At the PBEsol on HSE06 geometries level, the (Al<sub>Sn</sub> + V<sub>O</sub>) complex in rutile tin dioxide (space group P4<sub>2</sub>/mnm, #136) (charge +2, spin 1/2, about Cs symmetry, nucleus: Sn with 6 O at 2.02 to 2.24 Å, 2.24 Å from the atom with the most spin) (remark: the isotropic part lacks core polarization) shows a Fermi contact term of the ¹¹⁹Sn hyperfine interaction of 137 MHz and an anisotropic part (A∥ − a)/2 of the ¹¹⁹Sn hyperfine interaction of 4.34 MHz.